First-principles data

Compound	Case	Method	Remark	+1/0 CTL referenced to the VBM of amorphous HfO2 [eV]	0/-1 CTL referenced to the VBM of amorphous HfO2 [eV]
N on O's site near the interface of amorphous HfO2 on amorphous SiO2	0.7 Å into the amorphous HfO2 from interface 1, at a site bonded to 1 Hf + 1 Si	HISS	one site in one model; a metastable level in HSE06; the same calculation in HSE06 missed its lab check	2.07	2.23